Calculated properties

r2SCAN predicts that a Cu substitutional on Mn in cubic Fe1 Mn1 Si2 [Fm-3m] (1/8 substitution) has a substitution energy of 0.50 eV. PBEsol predicts that monoclinic Sc6 Se1 Te2 [C2/m] has a bulk modulus of 76 GPa.